* yttrium iron iodide (Y7FeI12) (#148), Sc_Y defect (6-fold site), 1/14 substitution: r²SCAN total magnetic moment per cell 2 μB, maximum site-projected spin moment 0.894 μB
* Sc2BiSbTe6 (#8): rev-vdW-DF2 volume per atom 32.0 Å3/atom
* palladium nickel germanide (PdNiGe) (#129), Mo_Ni defect, 1/8 substitution: r2SCAN+rVV10 ΔE_sub 2.40 eV
* vanadium indium oxide (VInO3) (#161): TM (remark: doubtful: it includes the strain energy of another functional's geometry) In2O3–V2O3 mixing energy (R-3c endmembers as reference) 45.94 meV per atom
* Ba7PbSi4O16 (#6): r²SCAN volume per atom 15.8 Å3/atom
* WMn2Ga (P4/mmm), (110) surface, 4.2 Å film: HSE06 net magnetization 1.31 Bohr magnetons per atom
* strontium calcium oxide (Sr3CaO4) (#221), N_O defect (next to 6 Sr), 1/16 substitution: PBEsol total magnetic moment per cell 1 μB, maximum site-projected spin moment 0.740 μB
* TaAsO5, (100) film, about 10 Å thick (on the ordered crystal's own axes), with S for the outermost O: HSE06 electron affinity χ 4.47 eV
* tin chloride (SnCl2) (#12): LDA direction-averaged hole mass mh (harmonic mean) 1.206 m₀
* Pb3Sn2Se2Te3 (#12): HSE06 calculated min. direct gap 0.520 eV
* yttrium copper arsenide (YCuAs2) (#12), Al_As defect (4-fold site), 1/16 substitution: PBEsol (remark: doubtful: the cells may differ in a second way, such as a distortion that only some of them made, so their differences needn't come from the stated change) density of states within about 0.4 eV of the Fermi energy 0.283 states/eV per atom
* LuH2Br, neutral V_H defect (10-fold site) in a sheet, cell size N_atoms = 32: HSE06 work function 3.90 eV
* K2NiF4-type Ba2SnO4, Bi_Sn defect, 1/5 substitution: PBEsol total magnetic moment per cell 0.971 μB, maximum site-projected spin moment 0.196 μB
* AuAg2SiSe4 (#121), (100) surface plane, slab thickness = 8.7 Å: PBEsol work function 5.72 eV
* intermetallic Zr2Rh2In (#127), (100) surface plane, slab thickness = 3.7 Å: HSE06 density of states within about 0.2 eV of the Fermi energy 0.704 states/eV per atom
* Pb2Sn2SeTe3 (#65): r²SCAN lattice parameter along the a axis 9.020 angstrom, unit cell dimension b 12.72 angstrom, unit cell dimension c 4.512 angstrom, calculated density 7.145 g/cm3, mean nearest-neighbor separation 3.143 angstrom, mean bond length at the Te site for 6-fold coordination 3.211 angstrom
* mercury zinc telluride (Hg2ZnTe3) (#119), (100) surface plane, slab thickness = 11.2 Å: PBEsol+D3 electron affinity χ 4.29 eV
* calcium arsenide (CaAs2) (#62), (001) surface plane, slab thickness = 10.4 Å: HSE06 calculated energy gap 0.00 eV
* tantalum niobium vanadium carbide (TaNb3V2C3) (#156), neutral Vac_C defect (next to 3 Ta and 3 V), 36-atom host supercell, chemical potentials taken from the elemental phases: PBEsol ΔEf 3.03 eV
* K5H3F2 (#12), (010) surface plane, slab thickness = 3.8 Å: PBEsol+D3 surface energy per unit area 0.44 J/m2
* yttrium iridium aluminum boride (YIr3AlB) (#194): PET-OMat-S (machine-learned potential) volume per atom 15.5 Å3/atom
* ScPoBr (#59), 2D sheet, 2 monolayers: rVV10 cleavage energy 0.29 J/m2
* intermetallic Y3RhNi (#11), (010) surface plane, slab thickness = 7.9 Å: r²SCAN surface energy per unit area 1.22 J/m2
* intermetallic Mg2Pd9In (#123), neutral In_Pd defect (site 4 of 4), 24-atom host supercell, chemical potentials taken from the elemental phases: PBEsol ΔEf -0.95 eV